Calculated properties

Formula	Method	Remark	Result
hafnium ditelluride–single-layer hafnium disulfide interface	r2SCAN+rVV10 with HSE06 band edges	this method failed a lab check: a barrier's change between two contacts, against spectra	n-SBH 0.269 eV; p-SBH 1.78 eV
titanium nitride (001)/yttrium orthoaluminate (010)	r2SCAN+rVV10 with HSE06 band edges	-	n-SBH 2.37 eV
titanium aluminide (101) contact on Ca3PN(100), coincidence cell 3	r2SCAN+rVV10 with HSE06 band edges	this method failed a lab check: a barrier's change between two metals on one substrate	n-SBH 0.900 eV; p-SBH 0.718 eV
nickel(100) contact on calcium oxide (100)	r2SCAN+rVV10 with HSE06 band edges	this method failed a lab check: a barrier's change between two metals on one substrate	n-SBH 2.12 eV; p-SBH 3.19 eV
titanium nitride (100) contact on lithium phosphide (0001)	r2SCAN+rVV10 with HSE06 band edges	this method failed a lab check: a barrier's change between two metals on one substrate	n-SBH -0.218 eV; p-SBH 1.50 eV
tantalum nitride (10-10) (P-6m2) contact on barium hexafluorotitanate (11-20)	r2SCAN+rVV10 with HSE06 band edges	this method failed a lab check: a barrier's change between two metals on one substrate	n-SBH 0.792 eV; p-SBH 5.85 eV
hafnium disilicide (021) contact on barium magnesium fluoride (010)	r2SCAN+rVV10 with HSE06 band edges	this method failed a lab check: a barrier's change between two metals on one substrate	n-SBH 3.57 eV; p-SBH 5.89 eV
P-6m2 LiPd(10-10) on I41/a SrMoO4(001)	r2SCAN+rVV10 with HSE06 band edges	this method failed a lab check: a barrier's change between two metals on one substrate	n-SBH 0.675 eV; p-SBH 4.51 eV
titanium trialuminide (101) contact on Cu2CdSiS4(010)	r2SCAN+rVV10 with HSE06 band edges	this method failed a lab check: a barrier's change between two metals on one substrate	n-SBH 1.09 eV; p-SBH 1.27 eV
silver(111) contact on SrCaSn(001)	r2SCAN+rVV10 with HSE06 band edges	this method failed a lab check: a barrier's change between two metals on one substrate	n-SBH 0.430 eV; p-SBH 0.189 eV
zirconium(10-10) contact on germanium disulfide (001), coincidence cell 2	r2SCAN+rVV10 with HSE06 band edges	this method failed a lab check: a barrier's change between two metals on one substrate	n-SBH 1.38 eV; p-SBH 2.08 eV
HfC on InGaAs2(110)	r2SCAN with HSE06 band edges	this method failed a lab check: a barrier's change between two contacts on one III–V crystal; this method failed a lab check: a barrier's change between two nitrides or other such compounds on Si or Ge	n-SBH -0.255 eV; p-SBH 0.774 eV
beryllium(0001) contact on CaMg2Bi2(0001)	r2SCAN+rVV10 with HSE06 band edges	this method failed a lab check: a barrier's change between two metals on one substrate	n-SBH 0.847 eV
niobium(100) contact on xenon(100)	r2SCAN+rVV10 with HSE06 band edges	this method failed a lab check: a barrier's change between two metals on one substrate	n-SBH 1.69 eV; p-SBH 5.28 eV
Fm-3m TiN(100) on Cmc21 BaMgF4(010)	r2SCAN+rVV10 with HSE06 band edges	this method failed a lab check: a barrier's change between two metals on one substrate	n-SBH 1.35 eV; p-SBH 8.11 eV
vanadium nitride (100) contact on cadmium cyanamide (01-12)	r2SCAN+rVV10 with HSE06 band edges	this method failed a lab check: a barrier's change between two metals on one substrate	n-SBH 1.56 eV; p-SBH 2.03 eV
copper(111)/yttrium fluoride (001)	r2SCAN+rVV10 with HSE06 band edges	-	n-SBH 4.18 eV
ZrIr3(110) contact on lithium antimonide (110)	r2SCAN+rVV10 with HSE06 band edges	this method failed a lab check: a barrier's change between two metals on one substrate	n-SBH 0.706 eV; p-SBH 0.322 eV
a-Zr0.6Be0.4O1.6–4H-SiC interface	r2SCAN with hybrid band edges	a learned potential made the glass; this method failed a lab check: barrier for electrons	electron barrier height 0.545 eV
silver(111)–single-layer zirconium disulfide interface	r2SCAN+rVV10 with HSE06 band edges	this method failed a lab check: a barrier's change between two contacts, against spectra	n-SBH 0.291 eV; p-SBH 1.70 eV
silver(111) contact on Bi4O7(110)	r2SCAN+rVV10 with HSE06 band edges	this method failed a lab check: a barrier's change between two metals on one substrate	n-SBH 0.618 eV; p-SBH 1.47 eV
Fm-3m Th(111) on 4H SiC(0001)B, fit 2	r2SCAN+rVV10 with HSE06 band edges	this method failed a lab check: a barrier's change between two metals on one substrate	n-SBH 1.01 eV; p-SBH 2.13 eV
CoGa3(100) contact on cubic cadmium selenide (110), coincidence cell 2	r2SCAN+rVV10 with HSE06 band edges	this method failed a lab check: a barrier's change between two metals on one substrate	n-SBH 0.0490 eV; p-SBH 1.34 eV
Ir2Si(010) contact on gallium antimonide (110)	r2SCAN+rVV10 with HSE06 band edges	this method failed a lab check: a barrier's change between two metals on one substrate	n-SBH 0.200 eV; p-SBH 0.414 eV
molybdenum monocarbide (10-10) contact on indium antimonide (100)	r2SCAN+rVV10 with HSE06 band edges	this method failed a lab check: a barrier's change between two metals on one substrate	n-SBH -0.0367 eV; p-SBH 0.125 eV
gallium/SiGe(001) metal-semiconductor junction	r2SCAN with HSE06 band edges	-	n-SBH 0.867 eV; p-SBH 0.168 eV
PrMg(110) contact on 4H silicon carbide (11-20)	r2SCAN+rVV10 with HSE06 band edges	this method failed a lab check: a barrier's change between two metals on one substrate; 4f levels left out	n-SBH 1.80 eV; p-SBH 1.34 eV
nickel monoaluminide (110)/lanthanum scandate (100)	r2SCAN+rVV10 with HSE06 band edges	-	n-SBH 2.28 eV
a-Ta0.8Hf0.2O2.4–4H-SiC interface	r2SCAN with hybrid band edges	a learned potential made the glass; this method failed a lab check: barrier for electrons	electron barrier height 0.452 eV
rhodium(001)/hafnium silicate (100)	r2SCAN+rVV10 with HSE06 band edges	-	n-SBH 3.01 eV
tantalum carbide (100) contact on mercuric iodide (001)	r2SCAN+rVV10 with HSE06 band edges	this method failed a lab check: a barrier's change between two metals on one substrate	n-SBH 0.155 eV; p-SBH 1.61 eV
Fm-3m Al(111) on Fm-3m SrF2(111)	r2SCAN+rVV10 with HSE06 band edges	this method failed a lab check: a barrier's change between two metals on one substrate	n-SBH 1.98 eV; p-SBH 7.09 eV